Calculated properties

BaGa2Se4 (Cccm) | r²SCAN+rVV10 | centre of gravity of the occupied Se 4p states with respect to the top of the valence band: -1.70 eV
Rb2LiPuBr6 (P21/c) | r²SCAN+U | centre of gravity of the occupied Br 4p states with respect to the top of the valence band: -1.95 eV